{"compound": "clean Mo(110) surface", "system": "band of the symmetric Mo-C stretch of CH3 bonded to three Mo (one mode per cell) at the reacting site after the step OMe* → O* + CH3* (earlier: OMe is adsorbed alone), in-plane cell area of 1.1 nm²", "method": "rev-vdW-DF2", "remark": "not checked against measurements; the product may have lower forms", "absolute IR intensity A per cell (E-field perpendicular to the surface) [km/mol]": 0.3}
{"compound": "reaction Ti(CH3CH(CH3)O)* → Ti(CH3CH(CH2)O)* + H* on Si/Ti-terminated C54-TiSi2(131) (axes a < b < c)", "method": "rev-vdW-DF2", "remark": "this method puts whole depositions too far uphill", "ΔrE for separately adsorbed species [eV]": 0.36}
{"compound": "VSi2", "space_group": "P6222", "system": "randomly placed interstitial O atoms, 3.2 per 100 lattice sites, begun with parallel moments", "method": "LDA on PBEsol geometries", "remark": "the interstitials may not be on their most stable site", "mean absolute local magnetic moment [μB]": 0.00, "maximum absolute atomic magnetic moment [μB]": 0.00}
{"compound": "substrate-free Hf₀.₅Zr₀.₅O₂ film 6 cation layers thick, cut parallel to the (001) plane of the monoclinic P21/c crystal", "system": "planes alternating Hf and Zr, 2×1 in-plane supercell, unpassivated, 2 La substituting Hf plus 1 O vacancy per 53 Å² surface cell, dopants mid-film", "method": "r²SCAN+rVV10", "remark": "not checked against measurements; its sign can depend on which middle layer the dopants took", "vacuum-level step of the doped film minus that of the undoped film (each as the originally higher-level face minus the other) [eV]": -0.24}
{"compound": "bare Ge(100), with buckled dimers (p(2×2))", "system": "surface Ge atom (bonded to H and 3 Ge; 0.5 Å below the adsorbate-free surface's top heavy atom; one of 2 alike) beside the adsorbed product of the step H2 → H* + H* (H2 dissociates at a bond to H), coverage 0.78 per nm²", "method": "r²SCAN ΔSCF on r²SCAN+rVV10 geometries", "remark": "a 3p hole stands in for the 3d one; the product may have lower forms", "Ge 3d5/2 BE (vs. E_vac of the adsorbate-free surface, one-point calibration to experiment) [eV]": 33.82, "Ge 3d5/2 CLS relative to the substrate component [eV]": 0.02, "Ge 3d5/2 initial-state shift vs. the substrate line [eV]": -0.19, "Ge 3d5/2 core-level shift from the substrate line (final-state part only) [eV]": 0.21}
{"compound": "reaction (CH₃)₂NNH₂* → N(CH₃)₂* + NH₂* on Rh(111) precovered with 1.9 (Cp) per nm²", "system": "in-plane cell area 1.57 nm²", "method": "harmonic transition-state theory on optB88-vdW//rev-vdW-DF2", "remark": "the same calculation in rev-vdW-DF2 missed its lab check on clean surfaces' barriers; may be too fast, as any rise to the separated fragments isn't counted", "log10(kf/s⁻¹) at 200 °C": 10.1, "log10(kf/s⁻¹) at 300 °C": 10.5, "log10(kf/s⁻¹) at 400 °C": 10.9}
{"compound": "clean InSb(110) surface", "system": "reaction Sb(CH3)3(g) → Sb(CH3)2* + CH3* (dissociative adsorption; Sb(CH3)2 goes to the Sb atom and CH3 to the In atom) at two bonded surface atoms (bare In and bare Sb), A = 1.80 nm² per surface cell", "method": "r²SCAN+rVV10", "ZPE shift of the forward reaction barrier, from the adsorbed state [eV]": -0.04, "ΔE_ZPE of the TS with respect to the separated reactants [eV]": 0.01, "ΔZPE_ads before reaction [eV]": 0.05, "ZPE correction to the reaction energy, separated reactants → product [eV]": 0.00}
{"compound": "HfSi₂", "space_group": "#63", "system": "freestanding [001]-oriented nanowire, 1.54 nm in diameter,, 42-atom Hf₁₄Si₂₈ repeat unit", "method": "PBEsol on rescaled r²SCAN geometries", "remark": "partly reconstructed from the ideal cut", "electronic density of states at the Fermi energy, N(EF) [states/(eV atom)]": 0.327}
{"compound": "the reaction Al(N(CH3)2)Cl2* → Al(N(CH3)2)Cl* + Cl* on Al/Ru-terminated RuAl(110)", "method": "r²SCAN+rVV10//rev-vdW-DF2", "remark": "the same calculation in rev-vdW-DF2 missed its lab check; the slab's lower magnetic state isn't used", "activation energy from the adsorbed reactant [eV]": 0.24, "apparent activation energy relative to the gas-phase reactant [eV]": -2.76}
{"compound": "the aqueous cleavage of the Ga-Sb bond of GaCl2(H2O)-SbH2 (a cluster model of GaSb) by HCl", "system": "3 further explicit waters, etchant at 1 mol/L, its parts already together, a path on which the metal first binds the new group", "method": "ωB97M-V/SMD//B3LYP-D4", "remark": "this method missed its lab check; the vibrations don't confirm a saddle; includes the metal's uptake of water; the metal may hold too few waters", "Gibbs free energy change from the isolated reactants to transition state 3 (gallium–antimony bond scission) at 25 °C [kJ/mol]": 29.9}
{"compound": "MoCl₅/Si-terminated Mo₃Si(110) with an Cl precoverage of 7.4 nm⁻²", "system": "in-plane cell area 1.35 nm²", "method": "rev-vdW-DF2", "remark": "the layer rearranges into a higher form than its reference, and a lower one may exist", "shortest interfacial Cl–Mo bond, adsorbate Cl to surface Mo [angstrom]": 2.45, "shortest interfacial Cl–Si bond, adsorbate Cl to surface Si [angstrom]": 2.54, "longest Mo-Cl bond length in the adsorbate [angstrom]": 2.56}
{"compound": "excess sulfur atom in a-Ti₃₅Al₁₅N₅₀", "system": "in one cell, at the highest saddle of the easiest endless path, with nearby atoms Al 2.25, Al 2.33, Ti 2.34, Ti 2.58, Ti 2.79 Å away", "method": "DFT (r2SCAN)", "remark": "a learned potential made the glass", "q_Bader(S) [e]": -1.51, "approximate partial volume of S [Å3]": 18.2, "S-induced change in total cell magnetization [μB]": -0.36, "maximum atomic displacement in the host (occurring for N) [angstrom]": 2.39}
{"compound": "substitutional nitrogen (N_O) near the interface in an amorphous HfO₂-on-In₃GaZn₂O₈ stack, both layers amorphous", "system": "site in the amorphous In₃GaZn₂O₈ film, 2.6 Å off interface 1, bonds to 3 indium and 1 zinc", "method": "hybrid DFT (HSE06)", "remark": "one site in one model", "net spin magnetic moment in charge state 0 [μB]": 1, "length of the shortest bond formed by the N atom, with Zn, charge state 0 [angstrom]": 1.988, "intrinsic atomic orbital (IAO) partial charge of N in charge state 0 [e]": -0.86, "largest atomic Hirshfeld spin population, on N, charge state 0 [μB]": 0.69}
{"compound": "a free-standing (100) film of 4 cation layers cut from polar orthorhombic (Pca21) HfO2", "system": "polar axis c, with 2 H2O taken up on each face per 25 Å² cell", "method": "LDA on r²SCAN+rVV10 geometries", "remark": "not checked against measurements", "total energy referenced to the bulk monoclinic (P21/c) crystal and isolated H₂O molecules at T = 0 K [meV per cation]": -141.1}
{"compound": "Mo₃Al", "space_group": "#223", "system": "tin diffusing by the vacancy mechanism, occupying the Mo lattice site, associated with a missing Mo atom", "method": "DFT (r2SCAN)", "remark": "this method missed its lab check; an upper bound", "Ea for diffusion at constant cv [eV]": 2.50}
{"compound": "ordered Hf₀.₅Zr₀.₅O₂", "space_group": "#7", "system": "Hᵢ–La_Hf complex, polar orthorhombic phase, Hf and Zr in alternate (001) planes, charge +1, spin 1/2, about C1 symmetry, nucleus: Zr with 7 O at 2.01 to 2.35 Å, 2.11 Å from the atom with the most spin", "method": "DD-PBE0 on HSE06 geometries", "remark": "a lower, rearranged state exists; the isotropic part lacks core polarization", "⁹¹Zr anisotropic hyperfine coupling constant b (A∥ = a + 2b) [MHz]": 0.84}